We ran optB88-vdW on the point defect Vac_{C}[0] (site 5 of 6) in VNbTa2Ti2C6 in Amm2 (24-atom cell, μi = μi(pure element)) (remark: doubtful: it includes the strain energy of another functional's geometry) and found that its defect formation enthalpy ΔHf is 0.80 eV.

We ran PBE+D3(BJ) on the point defect Te_{Bi}[0] (site 3 of 3) in tsumoite (BiTe) (36-site supercell, μ_Bi at the Bi-rich limit) (remark: doubtful) and found that its defect formation enthalpy ΔHf is 0.47 eV.

We ran SevenNet-0+D3(BJ) (machine-learned potential) on the point defect S_{W}[0] (site 2 of 4) in ordered WS1.25Te0.75 in Pm (24-atom cell, μi = μi(pure element)) and found that its defect formation enthalpy ΔHf is 4.24 eV.

When the point defect Cu_{Al}[0] in 2H delafossite AlCuO2 (32-atom cell, μi = μi(pure element)) is calculated with PBEsol, the defect formation enthalpy ΔHf is 6.54 eV.

When the point defect V_{As}[0] (site 4 of 7) in Ga3In4As7 in Cm (42-atom cell, μi = μi(pure element)) is calculated with r²SCAN+rVV10 (remark: doubtful: it includes the strain energy of another functional's geometry), the defect formation enthalpy ΔHf is 3.16 eV.

We ran PBEsol on the point defect V_{Ti}[0] in cubic TiSrO3 (35-atom cell, μi = μi(pure element)) and found that its defect formation enthalpy ΔHf is 15.44 eV.

When the point defect As_{i}[0] in AlGa2In2As5 in Cm (30-atom cell, μi = μi(pure element)) is calculated with LDA (remark: doubtful: it includes the strain energy of another functional's geometry), the defect formation enthalpy ΔHf is 2.14 eV.

We ran PBE on the point defect V_{Sn}[0] (next to 3 Ge and 1 Si) in ordered Sn0.3Ge0.3Si0.4 in Cm (30-atom cell, μi = μi(pure element)) (remark: doubtful: it includes the strain energy of another functional's geometry) and found that its defect formation enthalpy ΔHf is 1.01 eV.

We ran PBEsol+D3(BJ) on the point defect As_{Ga}[0] (site 3 of 3) in ordered Ga0.5Al0.5As in Cm (36-atom cell, μi = μi(pure element)) (remark: doubtful: it includes the strain energy of another functional's geometry) and found that its defect formation enthalpy ΔHf is 2.00 eV.

When the point defect V_{As}[0] (next to 6 Te) in As2Sb2SeTe5 in Cm (30-atom cell, μi = μi(pure element)) is calculated with PET-MAD-S 1.6 (machine-learned potential), the defect formation enthalpy ΔHf is 0.79 eV.

When the point defect H_{i}[0] in W2TiB6 in R-3m (36-atom cell, μi = μi(pure element)) is calculated with r²SCAN+SOC (remark: doubtful: it includes the strain energy of another functional's geometry), the defect formation enthalpy ΔHf is 2.45 eV.

We ran PBE+D3 on the point defect V_{B}[0] in w-BN in P63mc (36-site supercell, μ_N at the N-rich limit) (remark: doubtful: it includes the strain energy of another functional's geometry) and found that its defect formation enthalpy ΔHf is 5.19 eV.

We ran PBE on the point defect Al_{In}[0] in ordered In0.5Al0.5P in Pmc21 (32-atom cell, μi = μi(pure element)) (remark: doubtful: it includes the strain energy of another functional's geometry) and found that its defect formation enthalpy ΔHf is -0.88 eV.

We ran r²SCAN on the point defect Al_{Cu}[0] in Al3Cu2 in P-1 (35-site supercell, μ_Cu at the Cu-rich limit) (remark: doubtful: it includes the strain energy of another functional's geometry) and found that its defect formation enthalpy ΔHf is 0.66 eV.

We ran r²SCAN on the point defect V_{N}[0] (next to 3 Hf and 3 Zr) in Zr2HfN3 in P21/m (24-atom cell, μi = μi(pure element)) (remark: doubtful: it includes the strain energy of another functional's geometry) and found that its defect formation enthalpy ΔHf is 3.83 eV.

We ran PBE on a neutral Ga vacancy in wurtzite GaP in P63mc (36-atom cell, Ga-rich) (remark: doubtful) and found that its defect formation enthalpy ΔHf is 4.12 eV.

We ran vdW-DF-C09 on the point defect Se_{i}[0] in VWSe2Te2 in P-6m2 (24-atom cell, μi = μi(pure element)) (remark: doubtful: it includes the strain energy of another functional's geometry) and found that its defect formation enthalpy ΔHf is 1.60 eV.

When the point defect Zr_{Zn}[0] in ZnNi4Zr in F-43m (24-atom cell, μi = μi(pure element)) is calculated with LDA (remark: doubtful: it includes the strain energy of another functional's geometry), the defect formation enthalpy ΔHf is -0.25 eV.

We ran PET-MAD-S 1.6 (machine-learned potential) on the point defect V_{Si}[0] (site 8 of 9) in Si3C in P3m1 (36-site supercell, μ_C at the C-rich limit) and found that its defect formation enthalpy ΔHf is -0.04 eV.

When the point defect V_{Cl}[0] in a sheet of CdCl2 (36-site supercell, μ_Cd at the Cd-rich limit) is calculated with LDA (remark: doubtful: it includes the strain energy of another functional's geometry), the defect formation enthalpy ΔHf is 2.23 eV.

When a neutral Mo-on-W antisite in WMoN2 in P63/mmc (under +0.75% of biaxial strain in the (0001) plane (on the ordered crystal's own axes), 32-atom cell, from the pure elements) is calculated with SevenNet-0 (machine-learned potential), the defect formation enthalpy ΔHf is -0.48 eV.

We ran MS2 on the point defect Li_{i}[0] in GaAlIn2O6 in R3 (40-atom cell, μi = μi(pure element)) (remark: doubtful: it includes the strain energy of another functional's geometry) and found that its defect formation enthalpy ΔHf is -0.01 eV.

We ran PBE+D3(BJ) on the point defect In_{Te}[0] in Ga2In2Se3Te in P3m1 (32-atom cell, μi = μi(pure element)) (remark: doubtful) and found that its defect formation enthalpy ΔHf is 1.45 eV.

When the point defect Cl_{i}[0] in AgLi2Cl3 in Immm (30-atom cell, μi = μi(pure element)) is calculated with PBEsol, the defect formation enthalpy ΔHf is 1.21 eV.